- Sr2CaV2O8 (Cm): vdW-DF3-opt2 (remark: doubtful: it includes the strain energy of another functional's geometry) energy of mixing ΔE$_{mix}$ (reference states: Ca$_{3}$V$_{2}$O$_{8}$ and Sr$_{3}$V$_{2}$O$_{8}$, both in space group C2/m) 5.783 meV atom⁻¹